With r2SCAN meta-GGA, we obtain for tetragonal GeBi2Se4 (space group I-4m2, #119) a volume of 27.7 Å³ per atom.